First-principles data

At the r2SCAN level, rhombohedral CaNiCu<sub>2</sub> (space group No. 166) shows a plasma frequency along the a axis of 4.1 eV and a Drude plasma energy ħω_p in the c direction of 3.8 eV.
According to r2SCAN, MoPt2-type WPt<sub>2</sub> has a plasma frequency of 6.1 eV, an rms Fermi velocity of 0.62 ×10⁶ m/s, an electron–phonon coupling-weighted log-average phonon energy ħω_log of 14 meV, an Allen–Dynes root-mean-square phonon frequency ω<sub>2</sub> of 16 meV, a λ⟨ω²⟩ of 120 meV² and a median phonon energy weighted by α²F(ω)/ω of 15 meV.
At the r2SCAN level, trigonal Y<sub>2</sub>CuGa<sub>3</sub> (space group No. 156) shows a plasma frequency along the a axis of 2.9 eV and a Drude plasma energy ħω_p in the c direction of 1.4 eV.
At the r2SCAN level, monoclinic Sc<sub>2</sub>RuSi<sub>2</sub> (space group No. 12) shows a plasma frequency of 2.1 eV, an rms Fermi velocity of 0.21 ×10⁶ m/s, a spin-summed density of states at the Fermi energy of 0.62 per eV per atom, an Eliashberg coupling constant λ of 0.42, a λ<sub>tr</sub> of 0.41 and an energy below which phonons contribute 50% of the transport coupling constant λ<sub>tr</sub> of 22 meV.
At the r2SCAN level, DyRuAsO (space group P4/nmm) shows a plasma frequency of 2.8 eV, an rms Fermi velocity of 0.46 ×10⁶ m/s, an electron–phonon coupling-weighted log-average phonon energy ħω_log of 15 meV, an Allen–Dynes root-mean-square phonon frequency ω<sub>2</sub> of 21 meV, a λ⟨ω²⟩ of 91 meV² and a median phonon energy weighted by α²F(ω)/ω of 18 meV.
According to r2SCAN, L10 PtZn has a plasma frequency of 7.6 eV, an rms Fermi velocity of 1.23 ×10⁶ m/s, a spin-summed density of states at the Fermi energy of 0.21 per eV per atom, an Eliashberg coupling constant λ of 0.16, a λ<sub>tr</sub> of 0.16 and an energy below which phonons contribute 50% of the transport coupling constant λ<sub>tr</sub> of 12 meV.
According to PBEsol + spin-orbit coupling, orthorhombic Ba<sub>2</sub>Bi<sub>3</sub> (space group No. 71) has a plasma frequency of 3.3 eV, an rms Fermi velocity of 0.59 ×10⁶ m/s, an electron–phonon coupling-weighted log-average phonon energy ħω_log of 5.7 meV, an Allen–Dynes root-mean-square phonon frequency ω<sub>2</sub> of 7.0 meV, a λ⟨ω²⟩ of 33 meV² and a median phonon energy weighted by α²F(ω)/ω of 6.7 meV.
According to r2SCAN, tetragonal TaRh<sub>2</sub>Zn (space group No. 139) has a plasma frequency along the a axis of 2.5 eV and a Drude plasma energy ħω_p in the c direction of 7.9 eV.
At the PBEsol + spin-orbit coupling level, cubic Pt<sub>6</sub>CuGa (space group No. 225) shows a plasma frequency of 4.1 eV, an rms Fermi velocity of 0.29 ×10⁶ m/s, a spin-summed density of states at the Fermi energy of 1.14 per eV per atom, an Eliashberg coupling constant λ of 0.62, a λ<sub>tr</sub> of 0.63 and an energy below which phonons contribute 50% of the transport coupling constant λ<sub>tr</sub> of 12 meV.
At the r2SCAN level, DyZn12 (space group I4/mmm) shows a plasma frequency along the a axis of 5.1 eV and a Drude plasma energy ħω_p in the c direction of 7.2 eV.
According to r2SCAN, HoCoC2 (space group Amm2) has a plasma frequency of 2.2 eV, an rms Fermi velocity of 0.25 ×10⁶ m/s, an electron–phonon coupling-weighted log-average phonon energy ħω_log of 32 meV, an Allen–Dynes root-mean-square phonon frequency ω<sub>2</sub> of 47 meV, a λ⟨ω²⟩ of 580 meV² and a median phonon energy weighted by α²F(ω)/ω of 31 meV.
According to r2SCAN, rhombohedral Y<sub>2</sub>NiRu<sub>3</sub> (space group No. 166) has a plasma frequency along the a axis of 4.1 eV and a Drude plasma energy ħω_p in the c direction of 1.5 eV.
According to r2SCAN, hexagonal La<sub>2</sub>NiPtP<sub>2</sub> (space group No. 187) has a plasma frequency of 2.8 eV, an rms Fermi velocity of 0.45 ×10⁶ m/s, an electron–phonon coupling-weighted log-average phonon energy ħω_log of 13 meV, an Allen–Dynes root-mean-square phonon frequency ω<sub>2</sub> of 18 meV, a λ⟨ω²⟩ of 98 meV² and a median phonon energy weighted by α²F(ω)/ω of 13 meV.
According to r2SCAN, orthorhombic NbRu<sub>6</sub>Al<sub>5</sub> (space group No. 71) has a plasma frequency of 4.2 eV, an rms Fermi velocity of 0.38 ×10⁶ m/s, a spin-summed density of states at the Fermi energy of 0.65 per eV per atom, an Eliashberg coupling constant λ of 0.29, a λ<sub>tr</sub> of 0.30 and an energy below which phonons contribute 50% of the transport coupling constant λ<sub>tr</sub> of 21 meV.
At the PBEsol + spin-orbit coupling level, tetragonal MgPdAu<sub>2</sub> (space group No. 123) shows a plasma frequency of 4.7 eV, an rms Fermi velocity of 0.84 ×10⁶ m/s, an electron–phonon coupling-weighted log-average phonon energy ħω_log of 11 meV, an Allen–Dynes root-mean-square phonon frequency ω<sub>2</sub> of 15 meV, a λ⟨ω²⟩ of 28 meV² and a median phonon energy weighted by α²F(ω)/ω of 11 meV.
At the r2SCAN level, orthorhombic Y<sub>2</sub>Ni<sub>2</sub>In (space group No. 65) shows a plasma frequency of 4.4 eV, an rms Fermi velocity of 0.54 ×10⁶ m/s, a spin-summed density of states at the Fermi energy of 0.51 per eV per atom, an Eliashberg coupling constant λ of 0.27, a λ<sub>tr</sub> of 0.29 and an energy below which phonons contribute 50% of the transport coupling constant λ<sub>tr</sub> of 14 meV.
According to PBEsol, tetragonal Nb<sub>2</sub>FeB<sub>2</sub> (space group No. 127) has a plasma frequency per spin channel of 2.4 eV, a Fermi-level DOS for each spin direction of 0.24 per eV per atom, a λ<sub>e</sub>-ph (spin-up and spin-down carriers, each) of 0.38 and a λ<sub>tr</sub> (each spin) of 0.42.
At the PBEsol + spin-orbit coupling level, ullmannite-type NiSbSe shows a plasma frequency of 3.1 eV, an rms Fermi velocity of 0.37 ×10⁶ m/s, a spin-summed density of states at the Fermi energy of 0.49 per eV per atom, an Eliashberg coupling constant λ of 0.26, a λ<sub>tr</sub> of 0.26 and an energy below which phonons contribute 50% of the transport coupling constant λ<sub>tr</sub> of 16 meV.
According to r2SCAN, tetragonal SrPd<sub>4</sub>P<sub>2</sub> (space group No. 136) has a plasma frequency of 3.6 eV, an rms Fermi velocity of 0.44 ×10⁶ m/s, a spin-summed density of states at the Fermi energy of 0.43 per eV per atom, an Eliashberg coupling constant λ of 0.45, a λ<sub>tr</sub> of 0.54 and an energy below which phonons contribute 50% of the transport coupling constant λ<sub>tr</sub> of 11 meV.
According to r2SCAN, cubic Li<sub>15</sub>Pd<sub>4</sub> (space group No. 220) has a plasma frequency of 3.1 eV, an rms Fermi velocity of 0.45 ×10⁶ m/s, an electron–phonon coupling-weighted log-average phonon energy ħω_log of 18 meV, an Allen–Dynes root-mean-square phonon frequency ω<sub>2</sub> of 28 meV, a λ⟨ω²⟩ of 220 meV² and a median phonon energy weighted by α²F(ω)/ω of 22 meV.
According to r2SCAN, Mo3P (space group I-42m) has a plasma frequency along the a axis of 2.5 eV and a Drude plasma energy ħω_p in the c direction of 3.0 eV.
According to r2SCAN, LaMg4Ga3 (space group P4/mmm) has a plasma frequency of 4.4 eV, an rms Fermi velocity of 0.73 ×10⁶ m/s, a spin-summed density of states at the Fermi energy of 0.32 per eV per atom, an Eliashberg coupling constant λ of 0.26, a λ<sub>tr</sub> of 0.25 and an energy below which phonons contribute 50% of the transport coupling constant λ<sub>tr</sub> of 13 meV.
According to PBEsol, delafossite PdCrO<sub>2</sub> has a plasma frequency per spin channel of 2.4 eV, a Fermi-level DOS for each spin direction of 0.071 per eV per atom, a λ<sub>e</sub>-ph (spin-up and spin-down carriers, each) of 0.068 and a λ<sub>tr</sub> (each spin) of 0.073.
According to r2SCAN, hexagonal Y<sub>2</sub>Cu<sub>2</sub>Te (space group No. 187) has a plasma frequency of 3.3 eV, an rms Fermi velocity of 0.39 ×10⁶ m/s, a spin-summed density of states at the Fermi energy of 0.62 per eV per atom, an Eliashberg coupling constant λ of 0.42, a λ<sub>tr</sub> of 0.45 and an energy below which phonons contribute 50% of the transport coupling constant λ<sub>tr</sub> of 11 meV.
At the r2SCAN level, SrPdIn2 (space group Cmcm) shows a plasma frequency of 4.4 eV, an rms Fermi velocity of 0.66 ×10⁶ m/s, an electron–phonon coupling-weighted log-average phonon energy ħω_log of 9.3 meV, an Allen–Dynes root-mean-square phonon frequency ω<sub>2</sub> of 11 meV, a λ⟨ω²⟩ of 45 meV² and a median phonon energy weighted by α²F(ω)/ω of 9.7 meV.
According to r2SCAN, cubic NiGaSn (space group No. 216) has a plasma frequency of 7.4 eV, an rms Fermi velocity of 1.07 ×10⁶ m/s, a spin-summed density of states at the Fermi energy of 0.31 per eV per atom, an Eliashberg coupling constant λ of 0.34, a λ<sub>tr</sub> of 0.34 and an energy below which phonons contribute 50% of the transport coupling constant λ<sub>tr</sub> of 17 meV.
According to r2SCAN, tetragonal Hf<sub>4</sub>AlAs (space group No. 97) has a plasma frequency of 2.9 eV, an rms Fermi velocity of 0.44 ×10⁶ m/s, an electron–phonon coupling-weighted log-average phonon energy ħω_log of 14 meV, an Allen–Dynes root-mean-square phonon frequency ω<sub>2</sub> of 16 meV, a λ⟨ω²⟩ of 61 meV² and a median phonon energy weighted by α²F(ω)/ω of 13 meV.
According to r2SCAN, hexagonal AlB<sub>2</sub> (space group No. 191) has a plasma frequency along the a axis of 8.4 eV and a Drude plasma energy ħω_p in the c direction of 10 eV.
At the r2SCAN level, tetragonal Y<sub>2</sub>CoAl<sub>4</sub>Ge<sub>2</sub> (space group No. 139) shows a plasma frequency of 3.0 eV, an rms Fermi velocity of 0.57 ×10⁶ m/s, an electron–phonon coupling-weighted log-average phonon energy ħω_log of 20 meV, an Allen–Dynes root-mean-square phonon frequency ω<sub>2</sub> of 23 meV, a λ⟨ω²⟩ of 84 meV² and a median phonon energy weighted by α²F(ω)/ω of 20 meV.
According to r2SCAN, orthorhombic CaPd<sub>5</sub>As<sub>2</sub> (space group No. 71) has a plasma frequency of 3.4 eV, an rms Fermi velocity of 0.31 ×10⁶ m/s, a spin-summed density of states at the Fermi energy of 0.76 per eV per atom, an Eliashberg coupling constant λ of 0.90, a λ<sub>tr</sub> of 0.83 and an energy below which phonons contribute 50% of the transport coupling constant λ<sub>tr</sub> of 10 meV.
According to PBEsol + spin-orbit coupling, tetragonal Hf<sub>2</sub>Au (space group No. 139) has a plasma frequency of 3.7 eV, an rms Fermi velocity of 0.50 ×10⁶ m/s, a spin-summed density of states at the Fermi energy of 0.41 per eV per atom, an Eliashberg coupling constant λ of 0.38, a λ<sub>tr</sub> of 0.41 and an energy below which phonons contribute 50% of the transport coupling constant λ<sub>tr</sub> of 6.1 meV.
According to r2SCAN, orthorhombic PrNiGa (space group No. 62) has a plasma frequency of 2.8 eV, an rms Fermi velocity of 0.31 ×10⁶ m/s, an electron–phonon coupling-weighted log-average phonon energy ħω_log of 11 meV, an Allen–Dynes root-mean-square phonon frequency ω<sub>2</sub> of 13 meV, a λ⟨ω²⟩ of 99 meV² and a median phonon energy weighted by α²F(ω)/ω of 11 meV.